Calculated properties

Within DFT-r2SCAN, tetragonal AgCuIn<sub>2</sub>S<sub>4</sub> (I-42m, no. 121) is found to have an electron band mass of 0.08 m0.
Within DFT-r2SCAN, tetragonal Ga<sub>7</sub>P<sub>2</sub>As<sub>2</sub>Sb<sub>3</sub> (I-4m2, no. 119) is found to have an electron band mass of 0.06 m0.
orthorhombic MgCd<sub>2</sub>ZnO<sub>4</sub> (Amm2, no. 38) was studied in DFT-r2SCAN, where its electron band mass equals 0.17 m0.
NaSnAs (P3m1) was studied in vdW-DF (remark: doubtful), where its electron band mass equals 0.22 m0.
Within DFT-HSE06, BaTiN2 (P4/nmm) (remark: doubtful) is found to have an electron band mass of 0.32 m0.
tetragonal RbKNa<sub>2</sub>Se<sub>2</sub> (P4mm, no. 99) was studied in DFT-HSE06, where its electron band mass equals 0.26 m0.
Within r2SCAN+rVV10+SOC, tetragonal Be<sub>2</sub>MgCdSe<sub>4</sub> (I-4, no. 82) is found to have an electron band mass of 0.22 m0.
trigonal Hf<sub>3</sub>Si<sub>5</sub>C<sub>8</sub> (P3m1, no. 156) was studied in DFT-r2SCAN, where its electron band mass equals 0.47 m0.
Na2HfCl4Br2 (I4/m) was studied in AM05 (remark: doubtful), where its electron band mass equals 3.04 m0.
cubic LiTiRuP (F-43m, no. 216) was studied in optPBE-vdW, where its electron band mass equals 0.70 m0.
Within DFT-r2SCAN, monoclinic Zn<sub>2</sub>Ge<sub>2</sub>P<sub>3</sub>As (C2, no. 5) (remark: doubtful) is found to have an electron band mass of 0.23 m0.
Within HISS, tetragonal Cd<sub>2</sub>AsCl (I-42d, no. 122) is found to have an electron band mass of 0.16 m0.
monoclinic In<sub>2</sub>Sb<sub>2</sub>Te<sub>3</sub>Se<sub>3</sub> (Pm, no. 6) was studied in HISS, where its electron band mass equals 0.18 m0.
tetragonal LaScAg<sub>2</sub>F<sub>8</sub> (I4/mmm, no. 139) was studied in MS1, where its electron band mass equals 0.61 m0.
trigonal ZrSn<sub>2</sub>O<sub>6</sub> (P-31m, no. 162) was studied in DFT (LDA), where its electron band mass equals 0.39 m0.
Na2PbSe2 (P-3m1) was studied in DFT-r2SCAN, where its electron band mass equals 0.29 m0.